First-principles data

| Formula | Space group | Functional | Density [g/cm³] | Mean distance to the nearest neighbour [Å] | Lattice constant a [Å] | Mean distance from In to its 6 nearest neighbours [Å] |
|---|---|---|---|---|---|---|
| In₂Ca | Fd3̄m | r2SCAN | 5.542 | 3.233 | 8.647 | 3.057 |